Relaxed structures from a DFT study of the reaction Al(CH3)2Cl* → Al(CH3)Cl* + CH3* on Al-terminated Al3Ti(110) precovered with 6.4 I per nm²

They can include metastable forms and reference structures, such as a clean host or a free molecule. Learned potentials proposed many of the starting structures, and made any amorphous part.

A slab (Al66I9Ti18), relaxed in rev-vdW-DF2 with the first 48 atoms held:
93
Lattice="10.842 0 0 -2.7105 12.9145 0 0 0 27.5" pbc="T T F"
Al 1.355 2.152 6
Al 4.066 2.152 6
Al 6.776 2.152 6
Al 9.487 2.152 6
Al -1.355 6.457 6
Al 1.355 6.457 6
Al 4.066 6.457 6
Al 6.776 6.457 6
Al -1.355 10.762 6
Al 1.355 10.762 6
Al 4.066 10.762 6
Al 6.776 10.762 6
Al 0 0 7.355
Ti 2.711 0 7.355
Al 5.421 0 7.355
Ti 8.132 0 7.355
Ti 0 4.305 7.355
Al 2.71 4.305 7.355
Ti 5.421 4.305 7.355
Al 8.132 4.305 7.355
Al 0 8.61 7.355
Ti 2.711 8.61 7.355
Al 5.421 8.61 7.355
Ti 8.131 8.61 7.355
Al 1.355 2.152 8.71
Al 4.066 2.152 8.71
Al 6.776 2.152 8.71
Al 9.487 2.152 8.71
Al -1.355 6.457 8.71
Al 1.355 6.457 8.71
Al 4.066 6.457 8.71
Al 6.776 6.457 8.71
Al -1.355 10.762 8.71
Al 1.355 10.762 8.71
Al 4.066 10.762 8.71
Al 6.776 10.762 8.71
Ti 0 0 10.066
Al 2.711 0 10.066
Ti 5.421 0 10.066
Al 8.132 0 10.066
Al 0 4.305 10.066
Ti 2.71 4.305 10.066
Al 5.421 4.305 10.066
Ti 8.132 4.305 10.066
Ti 0 8.61 10.066
Al 2.711 8.61 10.066
Ti 5.421 8.61 10.066
Al 8.131 8.61 10.066
Al 4.086 2.135 11.405
Al 1.362 2.155 11.419
Al 6.755 2.16 11.357
Al 9.469 2.153 11.429
Al 1.354 6.466 11.381
Al 4.068 6.463 11.385
Al 6.757 6.465 11.388
Al 9.483 6.462 11.383
Al -1.369 10.763 11.418
Al 1.36 10.765 11.402
Al 4.063 10.756 11.359
Al 6.753 10.77 11.368
Ti -0.018 4.314 12.705
Ti 8.102 8.582 12.699
Ti 5.423 4.309 12.803
Ti 2.689 8.566 12.833
Al 2.717 12.906 12.831
Ti 5.422 12.904 12.83
Al 2.687 4.284 12.931
Al -0.041 8.556 12.891
Al 5.399 8.58 12.884
Ti -0.019 12.899 12.855
Al 8.142 4.293 12.95
Al 0.003 0.025 13.089
Al 6.854 2.074 13.966
Al 6.814 10.646 13.99
Al 4.018 10.717 13.969
Al 1.271 10.767 14.049
Al 3.958 2.105 14.052
Al 1.347 6.382 14.084
Al 4.063 6.434 14.098
Al 6.787 6.494 14.106
Al 9.423 6.466 14.085
Al 9.486 2.227 14.233
Al 1.29 2.272 14.192
Al -1.411 10.634 14.163
I 5.528 3.372 15.851
I 0.931 12.811 15.928
I 2.485 9.258 15.973
I 5.435 11.935 15.961
I -0.089 6.435 16.441
I 5.533 7.056 16.49
I 1.895 3.02 16.645
I -1.782 10.193 16.713
I 9.053 2.593 16.797
